{"formula": "NbRh3(100)/cubic CdS(100)", "xc": "r2SCAN+rVV10 with HSE06 band edges", "remark": "this method failed a lab check: a barrier's change between two metals on one substrate", "electron Schottky barrier [eV]": 0.70, "hole Schottky barrier [eV]": 1.41}
{"formula": "ZrAl3 on InAlAs2(001)", "xc": "r2SCAN with HSE06 band edges", "remark": "this method failed its lab check", "electron Schottky barrier [eV]": 0.22, "hole Schottky barrier [eV]": 1.14}
{"formula": "FeGe on AlN(0001)", "xc": "r2SCAN with HSE06 band edges", "remark": "this method failed its lab check", "electron Schottky barrier [eV]": 2.10, "hole Schottky barrier [eV]": 3.51}
{"formula": "substitutional Sb on the As site at the Pt(001)/GaAs(001) interface", "case": "1.56·10¹⁴ at./cm²", "xc": "r2SCAN", "remark": "an idealized interface; this method failed its lab check on Si and Ge", "ΦBn [eV]": 0.64, "Schottky barrier height for holes [eV]": 0.32}
{"formula": "Pt2Si on BeTe(001)", "xc": "r2SCAN with HSE06 band edges", "remark": "this method failed a lab check: a barrier's change between two contacts on one III–V crystal; this method failed a lab check: a barrier's change between two nitrides or other such compounds on Si or Ge", "electron Schottky barrier [eV]": 1.67, "hole Schottky barrier [eV]": 0.74}
{"formula": "TiAlN2(001) [rock salt (100)]/triclinic HfZrO4(110) [baddeleyite (110)]", "xc": "r2SCAN+rVV10 with HSE06 band edges", "remark": "this method failed a lab check: a barrier's change between two metals on one substrate", "electron Schottky barrier [eV]": 0.82, "hole Schottky barrier [eV]": 4.55}
{"formula": "Cr(110) on LaInO3(100) (orthorhombic perovskite structure)", "xc": "r2SCAN+rVV10 with HSE06 band edges", "electron Schottky barrier [eV]": 0.57}
{"formula": "Pm-3m LaPb3(100) on P42/mnm MgTa2O6(101)", "xc": "r2SCAN+rVV10 with HSE06 band edges", "remark": "this method failed a lab check: a barrier's change between two metals on one substrate", "electron Schottky barrier [eV]": 0.45, "hole Schottky barrier [eV]": 3.99}
{"formula": "WN(10-10)/Cu2CdGeTe4(001)", "xc": "r2SCAN+rVV10 with HSE06 band edges", "remark": "this method failed a lab check: a barrier's change between two metals on one substrate", "electron Schottky barrier [eV]": 0.46, "hole Schottky barrier [eV]": 0.06}
{"formula": "HfMo2 contact to c-BN(110)", "xc": "r2SCAN with HSE06 band edges", "remark": "this method failed its lab check", "electron Schottky barrier [eV]": 3.00, "hole Schottky barrier [eV]": 2.78}
{"formula": "Zr6FeAl2 contact to CdZnTe2(110)", "xc": "r2SCAN with HSE06 band edges", "remark": "this method failed its lab check", "electron Schottky barrier [eV]": 0.13, "hole Schottky barrier [eV]": 1.35}
{"formula": "P-6m2 TaN(10-10) on Fd-3m CoAl2O4(100)", "xc": "r2SCAN+rVV10 with HSE06 band edges", "remark": "this method failed a lab check: a barrier's change between two metals on one substrate", "electron Schottky barrier [eV]": 1.38, "hole Schottky barrier [eV]": 3.71}
{"formula": "TaNi3(010)/FeGa3(001)", "xc": "r2SCAN+rVV10 with HSE06 band edges", "remark": "this method failed a lab check: a barrier's change between two metals on one substrate", "electron Schottky barrier [eV]": 0.58, "hole Schottky barrier [eV]": 0.34}
{"formula": "IrO2 contact to c-BN(110)", "xc": "r2SCAN with HSE06 band edges", "remark": "this method failed its lab check", "electron Schottky barrier [eV]": 4.50, "hole Schottky barrier [eV]": 1.28}
{"formula": "TaSe3(10-2)/LaCuO2(01-12)", "xc": "r2SCAN+rVV10 with HSE06 band edges", "remark": "this method failed a lab check: a barrier's change between two metals on one substrate", "electron Schottky barrier [eV]": 2.79, "hole Schottky barrier [eV]": 1.03}
{"formula": "Sb contact to ZnO(10-10)", "xc": "r2SCAN with HSE06 band edges", "remark": "this method failed its lab check", "electron Schottky barrier [eV]": 0.06, "hole Schottky barrier [eV]": 2.44}